cubic AlMn (Pm-3m), -1% biaxial strain parallel to (111) by SCAN+rVV10 -> atomic volume 13.4 Å^3/atom